Calculated properties

[r²SCAN] Sr3CaZn2N3Cl3 (space group #8): bulk modulus = 51 GPa
[SevenNet-0 (machine-learned potential)] CoBiTe (space group #31) (remark: doubtful: it relaxed to a cell whose proportions differ from the given one's by over 8%): bulk modulus = 81 GPa
[HISS] B4N2PAs (space group #156): bulk modulus = 231 GPa
[GGA-PBEsol] MgAg2PbSe4 (space group I-42m): bulk modulus = 50 GPa
[GGA-PBEsol] Cs2MgBr4 (space group #139): bulk modulus = 17 GPa
[GFN1-xTB (tight binding)] In5P4Sb (space group #82): bulk modulus = 63 GPa
[PET-OMAD-S (machine-learned potential)] Mg3HgO4 (space group Pmmm): bulk modulus = 146 GPa
[HISS] Li2InAlSe4 (space group #82): bulk modulus = 39 GPa
[DFT-LDA] Cs2PbCl4Br2 (space group #139): bulk modulus = 20 GPa
[GGA-PBEsol] Sc6Ru2Li3Ag (space group #107): bulk modulus = 51 GPa
[rVV10] NbWS4 (space group #10): bulk modulus = 49 GPa
[rVV10] Ge3Sc2SeTe5 (space group #160): bulk modulus = 32 GPa
[GGA-PBEsol] Ba2SrMg (space group #123): bulk modulus = 13 GPa
[r²SCAN] TiGaN2 (space group #123): bulk modulus = 242 GPa
[EAM (force field)] W2NiAl3 (space group #166) (remark: doubtful: it relaxed to a cell whose proportions differ from the given one's by over 8%): bulk modulus = 176 GPa
[PET-OMAD-S+D3(BJ) (machine-learned potential)] Pd2SiGeS8 (space group #2): bulk modulus = 57 GPa
[MACE-MPA-0 (machine-learned potential)] La2Bi2O4SeS (space group #6): bulk modulus = 62 GPa
[GGA-PBEsol] SrMg2TeO6 (space group #148): bulk modulus = 126 GPa
[GGA-PBEsol] Ru4Al3Ge (space group #229): bulk modulus = 231 GPa
[PET-MAD-S 1.6 (machine-learned potential)] Ag7In (space group #225): bulk modulus = 78 GPa
[PBEsol+U] BeZnCd2SeTe3 (space group #38): bulk modulus = 50 GPa
[PET-OMAD-S (machine-learned potential)] Ba2AuN (space group #160): bulk modulus = 40 GPa
[SevenNet-l3i5 (machine-learned potential)] Cr2InB2 (space group #65): bulk modulus = 169 GPa
[GGA-PBEsol] AgCuGa2Te3S (space group Cm): bulk modulus = 57 GPa